Calculated properties

Ta₂ReTe₃S₃ in No. 8 / r²SCAN+D3(BJ) / average of the 10 shortest interatomic distances from the Re site 2.815 Å